Computed values

| Crystal | Symmetry | Case | Functional | Remark | Result |
|---|---|---|---|---|---|
| OsAl | Pm-3m | Br trapped at a vacancy of Os, Br next to 8 Al and 6 Os | r2SCAN+rVV10 on rescaled r2SCAN geometries | not checked against measurements; the small cell strains the interstitial, raising its energy | interstitial Br–vacancy binding energy without zero-point correction (positive = attractive) 6.25 eV; energy released when the vacancy captures an interstitial Br atom (positive if exothermic, with r²SCAN zero-point correction) 6.28 eV |
| bare GaN(10-10) | - | O atom (in O4Ru; bonded to Ru) of reacted RuO4 (split into O3Ru (on Ga and N) and O (on Ga)), coverage 1.01 per nm² | r2SCAN ΔSCF on r2SCAN+rVV10 geometries | its lab check passed, but had no case like this; other products may be lower; less sure, as electrons probably drifted into a level that the hole pulls down | O 1s BE (vs. E_vac of the adsorbate-free surface, one-point calibration to experiment) 535.35 eV |
| amorphous indium-gallium oxide (1:5 In:Ga) | - | Ga atom (bonded to 4 O; 3.46 Å from the defect) at an O vacancy with one H 2.9 Å away (charge -1; as H on metal; the missing O was bonded to 4 Ga; the metals nearest to the vacant site are Ga at 1.4 Å, Ga at 1.5 Å, Ga at 2.4 Å, Ga at 3.5 Å and Ga at 3.8 Å) | LAK on r2SCAN geometries | such values missed their lab check; a learned potential made the glass; metals trap two of the electrons, and in HSE06 such forms are almost never as stable as charge +1 | nuclear quadrupole coupling constant C_Q of ⁷¹Ga 28.4 MHz |
| the reaction Mo(CH2CHCH2)Cp(CO)2* + O* → Mo(cyclo[CCHCHCHCH])(CH2CHCH2)(CO)2* + OH* on Mo(321) precovered with 10.8 O per nm² | - | 1.67 nm² cell | harmonic transition-state theory on RPBE//rev-vdW-DF2 | an adsorbed state may be short-lived; it may split as it lands; may be too fast, as any rise to the separated fragments isn't counted | lg(kf/s⁻¹) at 200 °C, site-normalised, unit coverages -12.6; lg(kf/s⁻¹) at 300 °C, site-normalised, unit coverages -8.2; lg(kf/s⁻¹) at 400 °C, site-normalised, unit coverages -5.2 |
| zinc-blende CdTe | F-43m | interstitial B | r2SCAN+rVV10 | the spin is unsure; a lower state may be missing | number of singly occupied orbitals in the +3 charge state 0.0; number of singly occupied orbitals in the +1 charge state 0.0; number of singly occupied orbitals in the 0 charge state 1; number of singly occupied orbitals in the -1 charge state 0.0; on-site magnetic moment of B in the 0 charge state, integrated over the PAW sphere 0.14 μ_B |
| ZrN (zirconium nitride) | Fm-3m | relaxed [111] tensile loading at a fixed hydrostatic pressure of 8 GPa, with the pressurized crystal as the stress and strain reference | r2SCAN | - | true stress σ at a tensile strain of 1% 3.41 GPa; true stress σ at a tensile strain of 2.5% 8.58 GPa; true stress σ at a tensile strain of 5% 17.1 GPa; true stress σ at a tensile strain of 7.5% 25.7 GPa; true stress σ at a tensile strain of 10% 34.3 GPa; true stress σ at a tensile strain of 12.5% 42.7 GPa |
| HfO2/SiO2/strained-Si0.75Ge0.25(001) stack (Si in-plane lattice parameter) | - | O atom (bonded to 2 Si at 1.68 Å with an angle of 158°; 1.2 Å from the defect's centre; 0.5 Å into the Si0.75Ge0.25 from the Si0.75Ge0.25/SiO2 interface at the channel's upper face) at a Si vacancy (charge 0; 1.7 Å into the Si0.75Ge0.25 from the Si0.75Ge0.25/SiO2 interface at the channel's upper face) in a stack | PBEsol ΔSCF on HSE06 geometries | atoms' shifts narrowly missed their lab check; one small model of the interface; the alloy is an ordered stand-in; atoms move off their sites; a final state kept from drawing electrons into an empty level | XPS binding-energy shift of O 1s from the same atom's defect-free value -0.06 eV; initial-state term of ΔEB(O 1s) relative to the same atom in the defect-free model 0.19 eV; core-hole screening contribution to the O 1s shift with respect to the same atom in the absence of the defect -0.25 eV |
| amorphous gallium-zinc oxide (1:2 Ga:Zn) | - | O atom (bonded to 1 Ga and 2 Zn; 2.76 Å from the defect) at interstitial H (charge -1; as H on metal; nearest metals Ga at 1.5 Å, Ga at 2.6 Å, Zn at 2.9 Å, Zn at 3.0 Å and Ga at 3.1 Å) | r2SCAN | not checked against measurements; a learned potential made the glass; usually not the lowest form at this charge; includes a lasting rearrangement of the glass; without the cell's charged background, about 0.2 eV higher per unit of positive charge; with the core hole its sign may differ | O 1s binding energy shift in the initial-state approximation, relative to the O mean in the pristine film -0.57 eV; O 1s binding energy shift in the initial-state approximation, relative to the same atom without the defect -0.45 eV |
| gaseous BMe2(OPh) | - | name: dimethyl(phenoxy)borane | ωB97M-V//ωB97X-D3(BJ) | - | energy change of the cation on relaxation from the neutral geometry -0.47 eV |
| alpha-quartz germania | - | complex of an aluminum substitutional on germanium and a nitrogen substitutional on oxygen, energetically preferred configuration in each charge state | HSE06 | the supercell may bias an open shell's anisotropy; depends on the cell's size; not checked against measurements | formation energy shift per percent of tensile biaxial (001) strain, q = +1, at EF = EV -34 meV/%; rate of change of the formation energy with uniaxial-stress tensile strain along [100], q = +1, Fermi energy at the valence band edge, lowest value over orientations -51 meV/%; max. dE_f/dε over orientations (uniaxial stress ∥ [100], tensile ε > 0, q = +1, EF = E_VBM) 38 meV/% |
| w-aluminum nitride | - | complex of a zirconium substitutional on aluminum and the aluminum vacancy, charge 0, spin 1, about Cs symmetry, nucleus: N with 4 Al at 1.88 to 1.90 Å, 2.91 Å from the atom with the most spin, mean of 2 alike | r2SCAN on HSE06 geometries | - | e²Qq/h (¹⁴N) -0.07 MHz; ∫(ρ↑ − ρ↓) dV over the atom's Voronoi cell 0.036 electrons |
| amorphous In-Ga-Zn oxide (In:Ga:Zn = 3:1:2) | - | O atom (bonded to 2 In, 1 Ga and 1 Zn; 3.71 Å from the defect) at an O vacancy with one H 2.3 Å away (charge -1; as H on metal; the missing O was bonded to 3 In and 1 Ga; the metals nearest to the vacant site are Ga at 1.8 Å, In at 2.1 Å, In at 2.3 Å, In at 2.7 Å and Zn at 3.0 Å) | HSE06 on r2SCAN geometries | such values missed their lab check; a learned potential made the glass; the structure isn't a minimum in HSE06; it may ionize in a larger cell; metals trap two of the electrons, and in HSE06 such forms are almost never as stable as charge +1 | NQCC C_Q for ¹⁷O -3.19 MHz |